We ran PBEsol+SOC on the (10-10) surface of BaMnP2Se8 (space group P-3) (5.3 Å film) (remark: doubtful) and found that its net moment is 0.3 μB/atom.

We ran DFT (PBEsol) on a (001) thin film of intermetallic Rh$_{3}$Ni$_{4}$ (about 12 Å thick ({100} on the underlying cubic axes)) (remark: doubtful) and found that its net moment is 0.7 μB/atom.

We ran r2SCAN meta-GGA on VOF(0 0 1) (space group P4$_{1}$2$_{1}$2, tetragonal) (12.1 Å film) and found that its net moment is 0.7 μB/atom.

We ran optPBE-vdW on a (100) thin film of intermetallic MoFePtNi (about 7 Å thick, with Ru for the outermost Fe) (remark: doubtful) and found that its net moment is 0.2 μB/atom.

When the niobium tungsten chromium nitride NbW$_{2}$CrN$_{2}$ (space group P4mm, tetragonal) is calculated with HSE06 hybrid DFT, the net moment is 0.3 μB/atom.

We ran HSE06 hybrid DFT on the (010) surface of AgMnO2 (space group C2/m) (8.6 Å film) (remark: not the ground state) and found that its net moment is 1.0 μB/atom.

We ran HSE06 hybrid DFT on YScMn$_{2}$CSi$_{2}$(0 1 0) (space group Cm, monoclinic) (5.5 Å film) and found that its net moment is 1.0 μB/atom.

We ran HISS on hexagonal Gd$_{2}$O$_{3}$(11$\bar{2}$0) (space group P$\bar{3}$m1, trigonal) (7.4 Å film) and found that its net moment is 2.8 μB/atom.

When a (010) thin film of calcium vanadium oxide Ca$_{2}$VO$_{4}$ (about 14 Å thick (on the ordered crystal's own axes), with Pb for the outermost Ca) is calculated with DFT (PBEsol), the net moment is 0.1 μB/atom.

We ran HSE06 hybrid DFT on the (10$\bar{1}$0) face of yttrium manganese aluminum silicide Y$_{3}$MnAl$_{3}$Si$_{2}$ (space group P$\bar{6}$2m, hexagonal) (17.7 Å film) (remark: not the ground state) and found that its net moment is 0.4 μB/atom.

When the (110) surface of Mn2Sn3O8 (space group C2/m) (10.5 Å film) is calculated with WC, the net moment is 0.8 μB/atom.

When the (10-10) surface of CrRu2 (space group P63/mmc) (10.7 Å film) is calculated with DFT (PBEsol), the net moment is 0.2 μB/atom.